Within DFT (r2SCAN), a (010)-oriented surface of hafnium cobalt silicide (HfCoSi) [Pnma, No. 62] (3.8 Å slab) is found to have a work function of 4.20 eV.
Within DFT (LDA), a (100)-oriented surface of PdAl3 intermetallic [Pnma, No. 62] (10.1 Å slab) (remark: doubtful: the cells may differ in a second way, such as a distortion that only some of them made, so their differences needn't come from the stated change) is found to have a work function of 4.37 eV.
Within DFT (r2SCAN), a (110)-oriented surface of HfTiMoPd intermetallic [P4mm, No. 99] (4.6 Å slab) is found to have a work function of 4.21 eV.
Within DFT (r2SCAN), a (110)-oriented film of CaScZnGa intermetallic (thickness of about 7 Å, with substitution of the outermost Ca by La) is found to have a work function of 3.13 eV.
Within hybrid DFT (HSE06), the (001) surface of FeAl5 [Pmma] (13.9 Å film) is found to have a work function of 4.37 eV.
Within DFT-PBEsol, a (100)-oriented surface of Hf4Ru3Ir intermetallic [I4/mmm, No. 139] (9.1 Å slab) is found to have a work function of 4.46 eV.
Within DFT-PBEsol, a (10-10)-oriented surface of scandium palladium phosphide (ScPdP) [P-62m, No. 189] (22.6 Å slab) is found to have a work function of 3.02 eV.
Within MGGAC, a (110)-oriented surface of lanthanum antimonide (LaSb) [P4/mmm, No. 123] (17.5 Å slab) (remark: doubtful) is found to have a work function of 3.44 eV.